Simulation summary

| formula | system | functional | remark | segregation energy from a substitutional site in bulk Mo (negative if bound) [eV] |
|---|---|---|---|---|
| bcc Mo Σ5 (210)[001] symmetrical tilt grain boundary with Ge impurity | Mo substitutional site, 0.3 Å off the boundary plane, 1 solute/0.89 nm² | r²SCAN | this method missed its lab check | -1.11 |